PBEsol predicts that La₂FePdO₆ (R3̄, no. 148) (remark: not the ground state) has a bulk modulus of 144 GPa.

r²SCAN+D3(BJ) predicts that a neutral native Ti interstitial in Ti₄C₂AsP (P6̄m2, no. 187) (32-atom cell) has a density of states within about 0.4 eV of the Fermi level of 0.400 states/eV per atom.

r2SCAN predicts that RhAuSn₂ (P3̄m1, no. 164) has an energy of formation of -0.34 eV per atom.

r2SCAN predicts that WInO4 (Cmmm) has a volume of 12.0 Å³ per atom.